compound & symmetry & functional & volume [Å³ per atom] \\
\hline
Hg$_{6}$Se$_{5}$Te & P3m1 & SevenNet-0 (machine-learned potential) & 32 \\